{"formula": "antifluorite K2Te", "case": "+2% biaxial strain parallel to (001), zero out-of-plane strain", "xc": "DFT (PBEsol)", "electron effective mass [m₀]": 0.29}
{"formula": "Al2AsSb", "sg": "P-4m2", "case": "at 1 gigapascals", "xc": "WC", "electron effective mass [m₀]": 0.14}
{"formula": "rock-salt BaTe", "sg": "Fm-3m", "case": "-1% biaxial strain in the (110) plane", "xc": "mBJ", "remark": "doubtful", "electron effective mass [m₀]": 0.42}
{"formula": "HfSiC2", "sg": "R3m", "case": "+2.4% biaxial strain parallel to (0001), zero out-of-plane strain", "xc": "DFT (PBEsol)", "remark": "doubtful", "electron effective mass [m₀]": 0.49}
{"formula": "hexagonal La2O3", "case": "uniaxially strained by -3.6% along [0001]", "xc": "WC", "electron effective mass [m₀]": 1.20}
{"formula": "GaP", "case": "at 1.5 gigapascals", "xc": "DFT (PBE)", "electron effective mass [m₀]": 0.32, "measured": "GaP (F-43m): electron mass = 0.25 m_e (n-type, cyclotron mass, B along [100], pulsed-field cyclotron resonance)"}
{"formula": "AlAs", "case": "+2% biaxial strain parallel to (111)", "xc": "MS2", "electron effective mass [m₀]": 0.33, "measured": "unstrained AlAs (F-43m): electron mass = 0.35 m_e (density-of-states, approximate)"}
{"formula": "YAlN2", "sg": "P3m1", "case": "+3% biaxial strain parallel to (0001), zero out-of-plane strain", "xc": "DFT (PBEsol)", "electron effective mass [m₀]": 0.22}
{"formula": "B1 SrS", "xc": "DFT (PBEsol)", "electron effective mass [m₀]": 0.40}
{"formula": "rocksalt SrTe", "sg": "Fm-3m", "case": "+0.8% biaxial strain parallel to (001)", "xc": "LDA (VWN)", "remark": "doubtful", "electron effective mass [m₀]": 0.34}
{"formula": "Al2PSb", "sg": "P-4m2", "xc": "SCAN", "electron effective mass [m₀]": 0.27}
{"formula": "Li2CuSb", "sg": "F-43m", "case": "uniaxially strained by -1% along [111]", "xc": "DFT (PBEsol)", "electron effective mass [m₀]": 0.48}